Calculated properties

formula	symmetry	case	theory	result
GaAl2Ag3Au3Y3	Imm2, #44	+1.2% axial strain in the [001] direction	GGA-PBEsol	distance from Ag to its farthest first-shell neighbor 3.678 angstrom; mean transverse normal strain -0.505 %
Ag4Au3	Immm, #71	-	r²SCAN	distance from Ag to its farthest first-shell neighbor 2.920 angstrom
orthorhombic SnAg3	-	biaxially strained by +1% in the (001) plane	r²SCAN	distance from Ag to its farthest first-shell neighbor 3.042 angstrom; out-of-plane strain normal to (001) -1.146 %
AgCsAsCl6	C2, #5	+1% axial strain in the [001] direction	r²SCAN	distance from Ag to its farthest first-shell neighbor 2.496 angstrom
AgGeSeS2	C2/m, #12	biaxially strained by +3% in the (001) plane	r²SCAN+D3(BJ)	distance from Ag to its farthest first-shell neighbor 2.596 angstrom; out-of-plane strain normal to (001) -3.241 %
Ag2O3	Fdd2, #43	-1.5% axial strain in the [001] direction	HSE	distance from Ag to its farthest first-shell neighbor 2.041 angstrom; mean transverse normal strain 0.389 %
Zn3AgKO4	Cm, #8	biaxially strained by +1.6% in the (010) plane	HSE	distance from Ag to its farthest first-shell neighbor 2.345 angstrom; out-of-plane strain normal to (010) -1.308 %
Al2Ag2Mg	C2/m, #12	pressurized to 3 GPa	r²SCAN	distance from Ag to its farthest first-shell neighbor 3.004 angstrom; change in cell volume -3.370 %
GaAg2BSSe3	P1, #1	-	r²SCAN	distance from Ag to its farthest first-shell neighbor 2.772 angstrom
TaAgCs2Se4	Fddd, #70	+1% axial strain in the [010] direction	GGA-PBEsol	distance from Ag to its farthest first-shell neighbor 2.614 angstrom; mean transverse normal strain -0.252 %
Ag3PdNi	P2/m	at 4 GPa	GGA-PBEsol	distance from Ag to its farthest first-shell neighbor 2.828 angstrom; change in cell volume -2.449 %
Ag2Sr2AsPO8	Amm2, #38	+2% axial strain in the [010] direction	r²SCAN	distance from Ag to its farthest first-shell neighbor 2.560 angstrom; mean transverse normal strain -0.533 %